formula  symmetry  theory  calculated least direct gap with spin-orbit coupling [eV]
trigonal lead magnesium mercury fluoride PbMgHgF₆  P3̄1c, No. 163  r2SCAN  3.58
trigonal cesium thallium cerium bromide CsTlCeBr₆  P3̄1c, No. 163  r²SCAN+rVV10  1.11
orthorhombic Sr₃TeO₄I₂  Amm2, No. 38  r2SCAN  3.77
TlSn2SbO8  Cmmm  r2SCAN  1.01